Si(110)/IrSi interface by r²SCAN with HSE06 band edges → n-type SBH 0.652 eV, p-type SBH 0.467 eV [measured: IrSi on Si: Schottky barrier for electrons 0.9 eV ((100) face, n-type Si, polycrystalline silicide), Schottky barrier for holes 0.13 eV (p-type)]
Al(100) [Fm-3m]/Ga2O3(100) [C2/m] interface by r²SCAN+rVV10 with HSE06 band edges (remark: this method failed a lab check: a barrier's change between two metals on one substrate) → n-type SBH -0.0529 eV, p-type SBH 4.22 eV